{"compound": "AgCd(NO2)3", "space_group": "C2", "method": "r2SCAN meta-GGA", "formation energy [eV per atom]": -0.32}
{"compound": "Mg2PdZn", "space_group": "Fm-3m", "method": "r2SCAN meta-GGA", "magnetic moment [μB per atom]": 0.00}
{"compound": "Lu3GaZr2F20", "space_group": "C2/c", "method": "r2SCAN meta-GGA", "formation energy [eV per atom]": -3.99}
{"compound": "Sr4CdZnP4", "space_group": "P2_1/m", "method": "r2SCAN meta-GGA", "magnetic moment [μB per atom]": 0.00}